Calculated properties

With DFT (PBEsol), we obtain for NiMnSe2(10-10) surface (space group P-3m1) (12.6 Å thick film) an average DOS within approximately ±0.2 eV of the Fermi level of 0.476 states/eV per atom, a spin polarization near EF of 24.71 % and a maximum local spin moment of 3.621 Bohr magnetons. With DFT (r2SCAN), we obtain for the (110) surface of RhPt4 (space group I4/m) (4.4 Å film) an average DOS within approximately ±0.2 eV of the Fermi level of 2.009 states/eV per atom. Calculations on GaNiPdBa (space group R3m) with DFT (r2SCAN) yield an average DOS within approximately ±0.2 eV of the Fermi level of 0.489 states/eV per atom and an average vF of 4.568 10⁵ m/s. Calculations on SnInSb(11-20) surface (space group R3m) (6.3 Å thick film) with DFT (r2SCAN) yield an average DOS within approximately ±0.2 eV of the Fermi level of 0.149 states/eV per atom. With DFT (PBEsol), we obtain for Ru2ZrSi2(100) surface (space group I4/mmm) (8.1 Å thick film) an average DOS within approximately ±0.2 eV of the Fermi level of 0.632 states/eV per atom. Calculations on the (10-10) surface of Y3CuAl3Si2 (space group P-62m) (5.9 Å film) with DFT (r2SCAN) yield an average DOS within approximately ±0.2 eV of the Fermi level of 0.262 states/eV per atom. Calculations on Ag4BaAs2(001) surface (space group P42/mnm) (6.4 Å thick film) with hybrid DFT (HSE06) yield an average DOS within approximately ±0.2 eV of the Fermi level of 0.215 states/eV per atom. With hybrid DFT (HSE06), we obtain for Rh3Ru4(0001) surface (space group P63/m) (6.4 Å thick film) an average DOS within approximately ±0.2 eV of the Fermi level of 1.143 states/eV per atom. Calculations on Au5PdCa6(010) surface (space group Cmmm) (7.5 Å thick film) with DFT (PBEsol) (remark: doubtful) yield an average DOS within approximately ±0.2 eV of the Fermi level of 0.542 states/eV per atom. With r2SCAN+SOC, we obtain for ordered Ta0.5Nb0.5W (space group P4/mmm) an average DOS within approximately ±0.2 eV of the Fermi level of 0.717 states/eV per atom and an average vF of 6.240 10⁵ m/s. With DFT (r2SCAN), we obtain for the (010) surface of AuSn (space group Pnma) (10.7 Å film) an average DOS within approximately ±0.2 eV of the Fermi level of 0.428 states/eV per atom. Calculations on GaZn3Ca(100) surface (space group I4mm) (4.2 Å thick film) with DFT (r2SCAN) yield an average DOS within approximately ±0.2 eV of the Fermi level of 0.583 states/eV per atom. Calculations on the (0001) surface of Pt3AuSb8 (space group R-3) (11.3 Å film) with HISS yield an average DOS within approximately ±0.2 eV of the Fermi level of 0.354 states/eV per atom. Calculations on Cr2C (space group R-3m) with HSE03 yield an average DOS within approximately ±0.2 eV of the Fermi level of 0.609 states/eV per atom and an average vF of 3.880 10⁵ m/s. With hybrid DFT (HSE06), we obtain for the (010) surface of Zr2RhAu6 (space group C2/m) (3.8 Å film) an average DOS within approximately ±0.2 eV of the Fermi level of 0.292 states/eV per atom. With r2SCAN+rVV10, we obtain for AgMg3Sr4(110) surface (space group P4/mmm) (14.3 Å thick film) an average DOS within approximately ±0.2 eV of the Fermi level of 0.838 states/eV per atom. Calculations on the (111) surface of CuSn2 (space group Fm-3m) (7.4 Å film) with r2SCAN+SOC (remark: doubtful) yield an average DOS within approximately ±0.2 eV of the Fermi level of 0.345 states/eV per atom. With MS0, we obtain for a two-dimensional crystal of TaHfS2Se2 (space group C2/m) (4 ML) an average DOS within approximately ±0.2 eV of the Fermi level of 0.382 states/eV per atom. With MS-PBEl, we obtain for ordered MgIn0.8Al0.2(110) surface (space group P4/mmm) (9.0 Å thick film) an average DOS within approximately ±0.2 eV of the Fermi level of 0.427 states/eV per atom. With DFT (PBEsol), we obtain for a film, in (101) orientation, of AuTa (approx. thickness: 8 Å, orientation: {221} (parent cubic basis)) an average DOS within approximately ±0.2 eV of the Fermi level of 0.652 states/eV per atom. Calculations on ordered Nb2CSi0.5Ge0.5(11-20) surface (space group P-6m2) (6.4 Å thick film) with hybrid DFT (HSE06) (remark: doubtful) yield an average DOS within approximately ±0.2 eV of the Fermi level of 0.402 states/eV per atom. With DFT (PBEsol), we obtain for Ni8Te(001) surface (space group I4/mmm) (5.4 Å thick film) an average DOS within approximately ±0.2 eV of the Fermi level of 1.567 states/eV per atom, a spin polarization near EF of -58.52 % and a maximum local spin moment of 0.544 Bohr magnetons. With DFT (r2SCAN), we obtain for a film, in (010) orientation, of MoTaSi (~12 Å thick ({100} of the parent tetragonal lattice), outermost Ta replaced by Nb) an average DOS within approximately ±0.2 eV of the Fermi level of 0.787 states/eV per atom. In experiments on V2O3 (R-3c), the ordered moment is 1.2 μB (for V). With DFT (r2SCAN), we obtain for corundum-type divanadium trioxide (space group R-3c) an average DOS within approximately ±0.2 eV of the Fermi level of 0.499 states/eV per atom, a spin polarization near EF of 100 % and a maximum local spin moment of 1.660 Bohr magnetons. Calculations on Al4CuCo2(110) surface (space group I4/mmm) (9.8 Å thick film) with DFT (r2SCAN) yield an average DOS within approximately ±0.2 eV of the Fermi level of 0.594 states/eV per atom, a spin polarization near EF of -43.80 % and a maximum local spin moment of 1.727 Bohr magnetons. With HISS, we obtain for Ni2ScLaSi2(11-20) surface (space group P-3m1) (8.2 Å thick film) an average DOS within approximately ±0.2 eV of the Fermi level of 0.239 states/eV per atom. Calculations on the (001) surface of Sc5ZrRu6 (space group Immm) (20.2 Å film) with BEEF-vdW yield an average DOS within approximately ±0.2 eV of the Fermi level of 0.751 states/eV per atom. Calculations on Ru5TaTi4 (space group P4/mmm) with HISS (remark: doubtful) yield an average DOS within approximately ±0.2 eV of the Fermi level of 0.201 states/eV per atom. With hybrid DFT (HSE06), we obtain for the (100) surface of Co2Pd6Ni (space group Fmmm) (7.6 Å film) (remark: doubtful: the cells may be in different spin or electronic states, so their differences needn't come from the stated change) an average DOS within approximately ±0.2 eV of the Fermi level of 0.359 states/eV per atom, a spin polarization near EF of -19.43 % and a maximum local spin moment of 2.570 Bohr magnetons. With HISS, we obtain for Zr5CaN6(010) surface (space group C2/m) (4.9 Å thick film) (remark: doubtful) an average DOS within approximately ±0.2 eV of the Fermi level of 0.215 states/eV per atom. Calculations on a film, in (110) orientation, of NiRh4Ir4 (thickness ≈ 11 Å, indices referred to the ordered cell, Pd substituted for the outermost Ir) with DFT (PBEsol) yield an average DOS within approximately ±0.2 eV of the Fermi level of 1.369 states/eV per atom. With DFT (r2SCAN), we obtain for the (010) surface of Sc3RhCo2Ge3 (space group Amm2) (22.1 Å film) an average DOS within approximately ±0.2 eV of the Fermi level of 0.594 states/eV per atom.